Calculations on a surface Mo atom (bonded to 10 Mo, and to 2 Cl and P of the adsorbate; 0.3 Å above the adsorbate-free surface's top heavy atom) beside reacted PCl3 (split into P (on Mo) and 3 × Cl (on Mo)) on clean (110) surface of molybdenum (surface coverage 0.89 nm⁻²) with r2SCAN+rVV10 (remark: other products may be lower) yield a d_min(Mo–Mo) of 2.67 angstrom, a Mo-Mo bond length (max) of 3.32 angstrom, a shortest Mo–Cl bond length to the adsorbate of 2.61 angstrom, a largest Mo(surface)–Cl(adsorbate) bond distance of 2.62 angstrom and a Mo(surface)-P(adsorbate) bond distance of 2.68 angstrom.